Simulation summary

amorphous InGaZnO4, O atom (bonded to 1 In, 1 Ga and 1 Zn; 3.88 Å from the defect) at an O vacancy holding one H (charge +1; as H on metal; the missing O was bonded to 2 In, 1 Ga and 1 Zn; nearest metals In at 2.0 Å, Zn at 2.1 Å, Ga at 2.2 Å, In at 2.8 Å and Zn at 3.2 Å) by HSE06 on r2SCAN geometries (remark: such values missed their lab check; a learned potential made the glass) -> C_Q (e²qQ/h) of ¹⁷O 5.72 MHz